Computed values

Crystal & System & Theory & Remark & Dopant or impurity segregation energy, bulk W substitutional site as zero (negative if trapped) [eV] \\
\hline
Ta at the bcc W Σ5 (310)[001] symmetric tilt GB & W-site substitution at the site of greatest compression, GB area per solute 0.79 nm² & r2SCAN meta-GGA & this method missed its lab check & 0.09 \\